A Si atom (bonded to 4 Si at 2.33 to 2.48 Å; 2.6 Å from the defect's centre; 3.6 Å into the Si from the interface) at interstitial H (charge -1; 2.5 Å into the Si from the interface) in a stack of Si(001)–SiO2 interface model 2 was studied in r2SCAN ΔSCF on HSE06 geometries (remark: atoms' shifts narrowly missed their lab check; one small model of the interface; the frozen core made Si's shifts 12% too large in test molecules), where its silicon 2p core-electron binding energy relative to its average inside the Si with the defect absent equals -0.77 eV.
Within PBEsol ΔSCF on HSE06 geometries, a Si atom (bonded to 1 H at 1.48 Å, 1 N at 1.77 Å and 2 C at 1.89 to 1.90 Å; 0.7 Å into the 4H-SiC from the interface) in a stack of nitrided SiO2 on 4H-SiC(11-20) (remark: atoms' shifts narrowly missed their lab check; one small model of the interface; the frozen core made Si's shifts 12% too large in test molecules) is found to have a Si 2p BE shift (reference: mean peak position inside the 4H-SiC) of 0.38 eV, an initial-state Si 2p binding-energy shift, referenced to the average in the 4H-SiC interior of 0.04 eV and a core-hole screening contribution to the Si 2p shift with respect to the average line in the interior of the 4H-SiC of 0.34 eV.
Within HSE06 ΔSCF on r2SCAN geometries, the (Ge(Si)–Zn(Si)) defect complex in c-silicon (charge -2, atom: Si with 1 Zn at 2.33 Å and 3 Si at 2.34 Å, 2.3 Å from the defect) (remark: such values missed their lab check; one k-point can split like atoms by about 0.3 eV; the frozen core may make Si's shifts 10 to 20% too large) is found to have a binding-energy shift of the Si 2p photoemission peak from its position in the defect-free material of -1.32 eV.
Within r2SCAN ΔSCF, the Vac(N) defect in orthorhombic disilicon dinitride oxide [Cmc2_1] (charge -1, atom: Si with 1 O at 1.65 Å, 2 N at 1.75 to 1.81 Å and 1 Si at 2.46 Å, 1.8 Å from the defect) (remark: such values missed their lab check; the frozen core may make Si's shifts 10 to 20% too large) is found to have a binding-energy shift of the Si 2p photoemission peak from its position in the defect-free material of -2.11 eV, an initial-state Si 2p binding-energy shift with respect to the pristine crystal of -1.67 eV and a screening contribution to the Si 2p binding-energy shift with respect to the pristine crystal of -0.44 eV.
Within PBEsol ΔSCF on HSE06 geometries, a Si atom (bonded to 1 H at 1.46 Å and 3 O at 1.61 to 1.62 Å; bonded to the added H; 2.9 Å into the amorphous SiO2 from the SiO2/HfO2 interface nearest the channel's upper face) at interstitial H (charge -1; 2.2 Å into the amorphous SiO2 from the Si/SiO2 interface at the channel's upper face) in a stack of Si(001)/SiO2/HfO2 stack (remark: atoms' shifts narrowly missed their lab check; one small model of the interface; includes a wider rearrangement of the stack; the frozen core made Si's shifts 12% too large in test molecules) is found to have a Si 2p BE shift vs. the same atom without the defect of -0.33 eV, an initial-state contribution to the Si 2p core-level shift relative to the same atom without the defect of -0.36 eV and a ΔE_B^final(Si 2p), screening term only, vs. the same atom without the defect of 0.03 eV.